At the hybrid DFT (HSE06) level, a carbon vacancy adjacent to hydrogen in an interstitial position in 4H-carborundum in P6₃mc (4H, k site of the C sublattice, charge state 0 with S = 1/2, near-Cs symmetry) shows a spin population summed over all C atoms of 0.26 electrons, a spin population summed over all H atoms of 0.15 electrons and a spin population summed over all Si atoms of 0.59 electrons.